SnGeSe2, 2D form, ε_biax = +3.6% in plane
functional: LDA
me*: 0.17 m₀

In2AlNSb2 (space group I-4m2)
functional: PBEsol
V/N: 25.4 Å^3/atom

HfSiC2 (space group R3m), at 3 GPa
functional: PBEsol
theoretical bandgap energy: 1.17 eV

strontium zirconium lead oxide (Sr2ZrPbO6) (space group Pmm2)
functional: PBE
me*: 0.29 m₀

Sn4SSe2Te (space group Cm)
functional: PET-OMat-S (machine-learned potential)
formation enthalpy: -0.39 eV/atom

VWN2 (space group Pmm2)
functional: PET-OMat-S (machine-learned potential)
GH: 202.0 GPa
E_Hill: 509.4 GPa
Voigt-Reuss-Hill Poisson ratio ν_VRH: 0.261
vL (polycrystal): 7.387 km/s
isotropic aggregate VS: 4.202 km/s
Debye temperature from elastic wave velocities: 655.8 K

Ga6Te3Se2S, 2D form, ε = +6% along the shortest lattice translation, zero transverse strain
functional: r2SCAN
remark: doubtful
ionization potential (IP): 5.92 eV

LuSi2NbO8 (space group I-4m2)
functional: HSE06
theoretical lowest direct bandgap: 4.343 eV

NaLi6BiO6 (space group R-3m)
functional: PBE
V/N: 10.8 Å^3/atom

tin chloride (SnCl2), 2D form, same cell size and shape as PbCl2
functional: PBE
ionization potential (IP): 6.75 eV

K2VS2O7 (space group P2_12_12)
functional: PBE+U
formation enthalpy: -1.85 eV/atom

tetragonal Ruddlesden–Popper La4Ni3O10
functional: PBEsol
formation enthalpy: -2.49 eV/atom